When Al3N2As (Cmc2_1, orthorhombic) ((001) in-plane biaxial strain of +2.25%, no out-of-plane cell relaxation) is calculated with HSE, the electron effective mass m* is 0.33 mₑ.

We ran r²SCAN+D3(BJ) on sulfuryl chloride (SO2Cl2) (Fdd2, orthorhombic) (P = 4 GPa) (remark: doubtful: it relaxed to a cell whose proportions differ from the given one's by over 8%) and found that its electron effective mass m* is 1.63 mₑ.

We ran r²SCAN+D3(BJ) on In3Al3S2Te4 (Cm, monoclinic) and found that its electron effective mass m* is 0.45 mₑ.

When Cd2Mg6S5Te3 (P3m1) (+0.5% biaxial strain in the (0001) plane) is calculated with r²SCAN+rVV10, the electron effective mass m* is 0.28 mₑ.

When CClN (I4mm, tetragonal) is calculated with LDA, the electron effective mass m* is 1.03 mₑ.

When C12H6N2O2S2 (P2_1/c, monoclinic) is calculated with rev-vdW-DF2 (remark: doubtful), the electron effective mass m* is 2.94 mₑ.

We ran mBJ on YGeTaO6 (P4_2nm, tetragonal) (remark: doubtful) and found that its electron effective mass m* is 2.01 mₑ.

When Sc2S3 (Fddd) is calculated with r²SCAN (remark: doubtful), the electron effective mass m* is 0.48 mₑ.

We ran r²SCAN on the sodium gallium chloride Na4GaCl5 (C2/m, monoclinic) ((001)-plane biaxial strain: +2%) and found that its electron effective mass m* is 1.52 mₑ.

When the cesium niobium oxide Cs3NbO4 (Imm2, orthorhombic) ((001)-plane biaxial strain: -0.75%) is calculated with HSE, the electron effective mass m* is 0.54 mₑ.

We ran GAM on the indium scandium nitride InSc3N4 (Imm2, orthorhombic) and found that its electron effective mass m* is 0.70 mₑ.

We ran r²SCAN+D3(BJ) on C10H18 (P2_1/c, monoclinic) (P = 1.5 GPa) (remark: doubtful) and found that its electron effective mass m* is 1.67 mₑ.

When Ac2HfN2S2 (I4/mmm, tetragonal) ([001] axis strained uniaxially by -1.5%) is calculated with MN15-L, the electron effective mass m* is 0.40 mₑ.

We ran HSE on Ag3SO4F (P-43m) (-3.6% biaxial strain in the (001) plane, other dimensions held) and found that its electron effective mass m* is 0.45 mₑ.

When ZrPtS3Se (Cm, monoclinic) is calculated with rev-vdW-DF2, the electron effective mass m* is 0.57 mₑ.

We ran rev-vdW-DF2 on tungsten ditelluride (WTe2) (P-6m2, hexagonal) and found that its electron effective mass m* is 0.46 mₑ.